HCl adsorbed on amorphous SiO2 with 4.1 F per nm², coverage 0.69 per nm², intact
functional: r2SCAN+rVV10
remark: one small patch, and a learned potential made the glass; the surface is metastable, as it has a lower form
distortion energy of the surface on adsorption: 0.01 eV
adsorbate deformation energy: 0.00 eV
interaction energy between the deformed adsorbate and the deformed surface: -0.29 eV
nonlocal vdW term of the adsorption energy: -0.14 eV
zero-point vibrational energy difference upon adsorption: 0.04 eV
top harmonic vibrational wavenumber of the adsorbate: 2915 1/cm

acetone adsorbed on Si(100)-(2×1), with one H on each dimer atom, 0.85 intact molecules per nm²
functional: r2SCAN+rVV10
remark: at best metastable, as a reacted form is lower in r2SCAN+rVV10
distortion energy of the surface on adsorption: 0.01 eV
adsorbate deformation energy: 0.01 eV
interaction energy between the deformed adsorbate and the deformed surface: -0.38 eV
nonlocal vdW term of the adsorption energy: -0.23 eV

adsorption system of GeH4 on hydroxylated Al2O3(0001) (α phase), 15.3 bridging OH nm^-2, 0.73 intact molecules per nm²
functional: r2SCAN+rVV10
distortion energy of the surface on adsorption: 0.00 eV
adsorbate deformation energy: 0.00 eV
interaction energy between the deformed adsorbate and the deformed surface: -0.28 eV
nonlocal vdW term of the adsorption energy: -0.15 eV
zero-point vibrational energy difference upon adsorption: 0.03 eV
top harmonic vibrational wavenumber of the adsorbate: 2176 1/cm